First-principles data

Task: estimate the PBEsol result for MgTe (space group F-43m) (-0.8% biaxial strain in the (001) plane) (remark: without LO-TO splitting).
Answer: highest zone-center phonon frequency 242 cm-1
As measured, unstrained MgTe (phase not stated) has a zone-centre TO phonon of 235 cm⁻¹ (300 K, Raman spectroscopy).

Task: estimate the TM result for Co1 Fe1 Ge4 Mn2 Y2 (space group C222, no. 21).
Answer: calculated band gap 0.00 eV

Task: estimate the r2SCAN result for Al2 Ga1 In1 Sb4 (space group P-4m2, no. 115).
Answer: lattice constant a 4.426 Å, lattice constant c 12.52 Å, density 4.914 g/cm³ and mean distance to the nearest neighbour 2.693 Å

Q: What does r2SCAN give for Sc1 W5 (space group P2/m, no. 10)?
A: The volume is 16.4 Å³/atom.

Task: estimate the TM result for ordered Sc0.75In0.25N (space group C2/m, no. 12).
Answer: volume 11.8 Å³/atom

Q: What does r2SCAN give for Pb3 S1 Te3 Zn1 (space group R3m, no. 160)?
A: The volume is 29.7 Å³/atom.

Q: What does LDA give for Bi1 Sb2 Sc1 Se2 Te4 (space group Pm, no. 6)?
A: The calculated band gap is 0.59 eV.

Task: estimate the HSE06 result for Eu1 Ge3 Ni1 (space group I4mm, no. 107).
Answer: volume 18.5 Å³/atom

Task: estimate the HISS result for Hg4 Mg1 S4 Se1 (space group R3m, no. 160) ((0001)-plane biaxial strain: -0.8%).
Answer: volume 25.3 Å³/atom

Task: estimate the r2SCAN result for Cl3 In1 K1 (space group R3, no. 146) ((0001)-plane biaxial strain: +1%).
Answer: static dielectric constant 10.1

Task: estimate the PBEsol result for AgAlSO5 (space group C2/c).
Answer: volume 11.1 Å³/atom

Task: estimate the PET-OMAD-S+D3(BJ) (machine-learned potential) result for Al1 Ga1 In2 Se4 (space group Cm, no. 8) (remark: doubtful: it relaxed to a cell whose proportions differ from the given one's by over 8%).
Answer: transverse speed of sound in a polycrystal 1.697 km/s and elastic Debye temperature 195.8 K

Q: What does mBEEF give for N2 Ru1 Ta1 (space group Pmma, no. 51) (remark: doubtful: it includes the strain energy of another functional's geometry)?
A: The formation energy is -0.26 eV/atom.

Q: What does r2SCAN give for In2 N1 P1 (space group R3m, no. 160) (remark: without LO-TO splitting)?
A: The highest zone-center phonon frequency is 538 cm-1.

Task: estimate the r2SCAN+rVV10 result for chalcopyrite copper indium selenide (space group I-42d, no. 122) ((110)-plane biaxial strain: +1.6%).
Answer: energy relative to the unstrained cell 4.022 meV/atom and mean in-plane stress, positive in tension 1.660 GPa

Q: What does rVV10 give for AuNO2F6 (space group P2/m) (remark: doubtful)?
A: The hole mass (harmonic mean over directions) is 3.157 m_e.